DFT results

transition-state theory on HSE06-D3(BJ)//r2SCAN+rVV10 run on OH-terminated amorphous HfO2 (6.7 OH nm⁻²), ZrCl4 adsorbed on a full inhibitor layer of butanethiol (bound by BuSH + OH* → C4H9S* + H2O; 3.3 per nm²), 1.19 nm² cell, gas at 10 Pa (remark: not checked against measurements; one patch of a glass that a learned potential made; with estimated vibrations) finished: log10 of the equilibrium fractional coverage by the intact molecule at 250 °C, ignoring reactions = 0.0
optB88-vdW//r2SCAN+rVV10 run on clean copper (111) surface, reaction [C5H4N]* + Ru(chd)(CO)3 → [C5H4N]Ru(chd)(CO)2* + CO (Ru(chd)(CO)3 = tricarbonyl(1,3-cyclohexadiene)ruthenium) at a full inhibitor layer of pyridine (bound by pyridine → C5H4N* + ½ H2; 4.7 per nm²), less one molecule per cell,, 1.48 nm² cell (remark: not checked against measurements; from a constrained structure, not a true saddle) finished: E_TS relative to the separated reactants = 2.43 eV, ΔE‡ (from the adsorbed state) = 3.28 eV
optB88-vdW//r2SCAN+rVV10 run on bare Ru(0001), reaction Ru(tmm)(CO)3 → Ru(tmm)(CO)2* + CO* (Ru(tmm)(CO)3 = tricarbonyl(trimethylenemethane)ruthenium) at a full inhibitor layer of benzenethiol (bound by PhSH → C6H5S* + ½ H2; 1.9 per nm²), less one molecule per cell,, 1.57 nm² cell (remark: not checked against measurements; an unconfirmed saddle; the inhibitors move aside, over an unknown barrier) finished: E_TS relative to the separated reactants = -3.07 eV, ΔE‡ (from the adsorbed state) = -0.09 eV, increase in TS energy caused by the inhibitor, relative to the uninhibited surface, each at its best site = 0.08 eV
transition-state theory on optB88-vdW//r2SCAN+rVV10 run on (2×1) oxygen-covered Mo(110) surface (½ ML in threefold sites), HfCl4 adsorbed on a full inhibitor layer of (dimethylamino)trimethylsilane (bound by SiMe3(NMe2) → SiC3H9* + C2H6N*; 1.1 per nm²), 1.82 nm² cell, gas at 10 Pa (remark: not checked against measurements; with estimated vibrations) finished: log10 of the equilibrium fractional coverage by the intact molecule at 250 °C, ignoring reactions = -2.0
transition-state theory on optB88-vdW//r2SCAN+rVV10 run on methyl-functionalized amorphous SiO2 (model of SiOCH) with 2.8 Si-CH3/nm² and 1.4 OH/nm², bis(cyclopentadienyl)nickel adsorbed on a full inhibitor layer of (dimethylamino)trimethylsilane (bound by SiMe3(NMe2) + H* → SiC3H9* + C2H7N; 0.7 per nm²), 1.45 nm² cell, gas at 10 Pa (remark: not checked against measurements; one patch of a glass that a learned potential made; the slab may have a lower form; with estimated vibrations) finished: log10 of the equilibrium fractional coverage by the intact molecule at 250 °C, ignoring reactions = -5.7
rev-vdW-DF2//r2SCAN+rVV10 run on clean tungsten (110) surface, reaction Hf(NMe2)4 → Hf(NMe2)3* + NMe2* (Hf(NMe2)4 = tetrakis(dimethylamido)hafnium) at a full inhibitor layer of imidazole (bound by imidazole → C3H3N2* + ½ H2; 6.1 per nm²), less one molecule per cell,, 1.48 nm² cell (remark: not checked against measurements; the inhibitors move aside, over an unknown barrier) finished: E_TS relative to the separated reactants = 1.87 eV, ΔE‡ (from the adsorbed state) = 2.89 eV, increase in TS energy caused by the inhibitor, relative to the uninhibited surface, each at its best site = 4.87 eV, final-state energy with products adsorbed, relative to reactants at infinite separation = 1.51 eV
rev-vdW-DF2//r2SCAN+rVV10 run on hydroxylated wurtzite ZnO(0001) (5.6 bridging OH/nm²), reaction O-H* + MoF6 → O-MoF5* + HF (with that O pulled off the surface in the product's settled form), 1.08 nm² cell (remark: r2SCAN+rVV10 missed its lab check on barriers; includes a rearrangement of the surface; the polar slab has an unscreened field; the saddle may be that of another motion) finished: ΔE‡ (from the adsorbed state) = 0.99 eV
transition-state theory on HSE06-D3(BJ)//r2SCAN+rVV10 run on amorphous Al2O3 with 7.2 OH per nm², carrying the product of O-H* + Ru(EtCp)(NC4H4) → O-Ru(EtCp)* + pyrrole, reaction Ru(EtCp)* + H2 → RuH* + EtCpH, 1.11 nm² cell, gas at 10 Pa (remark: not checked against measurements; from a constrained structure, not a true saddle; one patch of a glass that a learned potential made; the precursor's own reaction is doubtful; the reference surface relaxed to a lower form; the slab has a lower form; with estimated vibrations) finished: log10 of the net rate per site in s⁻¹ at 150 °C, ignoring competing reactions = -37.2, log10 of the net rate per site in s⁻¹ at 250 °C, ignoring competing reactions = -28.6, log10 of the net rate per site in s⁻¹ at 350 °C, ignoring competing reactions = -22.8, log10 of the net rate per site in s⁻¹ at 450 °C, ignoring competing reactions = -18.7